gaseous WF4Cl, name: chlorotetrafluorotungsten | ωB97X-D3(BJ) | E$_{ZPE}$: 0.282 eV | smallest harmonic wavenumber: 111 1/cm | highest harmonic frequency ω$_{max}$: 750 1/cm